Simulation summary

compound  case  functional  remark  effective formation energy (against the bulk, stoichiometric crystal at 300 °C) [eV]
aluminum adatom on a (001)-oriented, Al/Hf-terminated surface of CrB-structure HfAl  ideal bulk-truncated surface  RPBE  not checked against measurements; uses lower magnetic states in which it wasn't relaxed; this ideal face wouldn't be stable in equilibrium  -0.21